First-principles data

* Au2MgSiTe4 (I-4): WC (remark: doubtful: the gap is so narrow that the bands may be crossed or inverted) calculated band gap 0.08 eV